DFT results

ωB97M(2)//PBE0-D3(BJ) run on gas-phase reaction Ir(iPr-amd)(CO)2 → Ir(CO)2 + iPr-amd, iPr-amd: N,N'-diisopropylacetamidinato (remark: not checked against measurements; spin-orbit coupling is treated only roughly) finished: bond dissociation enthalpy at 298 K = 458.1 kJ/mol
r²SCAN run on InGaZnO₄ (amorphous), In atom (bonded to 5 O at 2.04 to 2.38 Å), pristine, quenched model 8 (remark: such values missed their lab check, which had only other elements; a learned potential made the glass) finished: quadrupole coupling C_Q of ¹¹⁵In = -294 MHz, field-gradient asymmetry η = 0.36
scalar-relativistic r2SCAN run on Al + W system (two neutral atoms in free space), lowest state found, E(AB) − E(A) − E(B) (remark: not checked against measurements; lacks spin-orbit coupling, which matters here) finished: interaction energy (0.9 Å apart) = 177.9 eV, interaction energy (1 Å apart) = 114.7 eV, interaction energy (1.1 Å apart) = 73.83 eV, interaction energy (1.2 Å apart) = 47.42 eV, interaction energy (1.3 Å apart) = 30.75 eV, interaction energy (1.4 Å apart) = 20.12 eV
HSE06-D3(BJ)//r2SCAN+rVV10 run on a-SiO₂ slab with 4.1 surface OH per nm², reaction O-H* + HfCp(NMe2)3 → O-Hf(C5H5)(NMe2)2* + HNMe2 (HfCp(NMe2)3 = (cyclopentadienyl)tris(dimethylamido)hafnium) at a full inhibitor layer of butanoic acid (bound by nPrCOOH + OH* → C4H7O2* + H2O; 3.4 per nm²), A = 1.45 nm² per cell (remark: not checked against measurements; one patch of a glass that a learned potential made; the separated products may be too high; the slab has a lower form) finished: reaction energy (from the separated reactants to the separated products) = 0.10 eV
PBE0-D3(BJ)/SMD//B3LYP-D4 run on aqueous Si-N bond rupture in the Si(OSiH₃)₂(NH₂)-NHSiH₃ cluster model of Si oxynitride with HF and H₃O⁺ as co-reactants, 3 additional explicit water molecules, 1 M preassociated etchant, alternative associative pathway, not the lowest path found (remark: this method missed its lab check; ωB97M-V's Si-N barriers are far below those from measured etch rates) finished: Gibbs energy barrier at 25 °C (largest rise from the reactants or any minimum reached first) = 45.6 kJ/mol
transition-state theory on rev-vdW-DF2//r2SCAN+rVV10 run on a-TiO₂ slab with 4.1 surface OH per nm², reaction [C2H3O2]* + Hf(NMe2)4 → NMe2* + [C2H3O2]Hf(NMe2)3* (Hf(NMe2)4 = tetrakis(dimethylamido)hafnium) at a full inhibitor layer of acetic acid (bound by AcOH + OH* → C2H3O2* + H2O; 4.1 per nm²), less one molecule per cell,, at a gas pressure of 10 Pa, in a 1.46 nm² simulation cell (remark: not checked against measurements; one patch of a glass that a learned potential made; other bonds change too; the product can fall back, so it assumes a further step that takes 1 s; with estimated vibrations) finished: log10 of the net rate per site in s⁻¹, ignoring competing reactions (150 °C) = -7.8, log10 of the net rate per site in s⁻¹, ignoring competing reactions (250 °C) = -10.0, log10 of the net rate per site in s⁻¹, ignoring competing reactions (350 °C) = -11.4
HSE06 run on Hf₀.₅Zr₀.₅O₂:Cd (9.38 cat%) in the monoclinic P21/c phase with compensating V_O on 4.69% of sites, σ = 0, single SQS configuration, Zr₁₅Hf₁₄Cd₃O₆₁ (remark: not checked against measurements) finished: shortest edge of the pseudocubic cell = 5.166 Å, middle edge of the pseudocubic cell = 5.170 Å, longest edge of the pseudocubic cell = 5.317 Å
scalar-relativistic r2SCAN run on He + La system (two neutral atoms in free space), lowest electronic state found, classical scattering, repulsive part of the potential, He projectile on a stationary La target, lab-frame energy (remark: not checked against measurements) finished: nuclear stopping cross section (at 103 eV) = 11.0 eV Å², nuclear stopping cross section (at 309 eV) = 16.6 eV Å², nuclear stopping cross section (at 1029 eV) = 22.0 eV Å², nuclear stopping cross section (at 3086 eV) = 24.9 eV Å²
rev-vdW-DF2//r2SCAN+rVV10 run on ScF₃(100) surface at its five-coordinated site, ligand transfer F* + AlCl(CH3)2 → Cl* + AlF(CH3)2, which hands Cl to a top Sc atom (originally bonded to 5 F), surface area of 1.62 nm² per cell (remark: not checked against measurements) finished: adsorption energy before reaction (negative if bound) = -1.92 eV, reaction energy (from the separated reactants to the separated products) = -0.11 eV
r²SCAN run on amorphous 1:3:6 indium-gallium-zinc oxide, Ga atom (bonded to 4 O; 3.33 Å from the defect) at interstitial H (charge -1; as H on metal; nearest metals Zn at 1.6 Å, Zn at 1.6 Å, In at 2.7 Å, Zn at 3.1 Å and Zn at 3.2 Å) (remark: not checked against measurements; a learned potential made the glass; usually not the lowest form at this charge; includes a lasting rearrangement of the glass; without the cell's charged background, about 0.2 eV higher per unit of positive charge; with the core hole its sign may differ) finished: initial-state Ga 1s binding-energy shift (relative to its element's mean in the defect-free film) = -0.54 eV, initial-state Ga 1s binding-energy shift (relative to the same atom without the defect) = -0.28 eV
r²SCAN run on cubic RuAl (Pm-3m), zinc incorporated on the aluminum sublattice finished: Bader charge of Zn = 0.30 e, magnetic moment of Zn = 0.0 μB, relaxation volume = 0.1 Å³, shortest Zn-Ru distance = 2.58 Å, shortest Zn-Al distance = 2.99 Å
PBEsol on HSE06 geometries run on c-In₂O₃, aluminum incorporated on the indium sublattice, charge +1, spin 1/2, on the In site with 6 O at a mean 2.19 Å, about C2 symmetry, nucleus: In with 6 O at 2.12 to 2.24 Å, 5.1 Å from the atom with the most spin, mean of 2 alike finished: quadrupole coupling eQVzz/h of ¹¹⁵In = -129 MHz, net spin on the atom (in its Voronoi cell) = 0.000 electrons